formula, space group, system, method, remark, net magnetic moment μ [Bohr magnetons per atom]
Ba₂V₂Se₂OF₂, I4/mmm, under uniaxial strain of +1.5% in the [100] direction, r2SCAN+D3(BJ), not the ground state, 0.67
Cr2P2O7, C2/m, -, optB88-vdW+U+SOC, not the ground state, 0.73
RhMn, Pm-3m, on the lattice of RhGa, hybrid DFT (HSE06), -, 2.26
Co₂AlGe, P4/mmm, -, LAK, -, 0.35